Computed values

## C8H18N10S2 (P-1)
r2SCAN+rVV10 results
ΔEf: 0.0 eV per atom